Computed values

crystal; symmetry; case; functional; result
NaAgSiF6; P2_1/c; -; r2SCAN; E_form -2.9 eV per atom
MnFeF6; C2/c; transition: Néel; r²SCAN+U fit to orders, Monte Carlo; T_N from exchange constants fitted to spin-configuration energies 171 K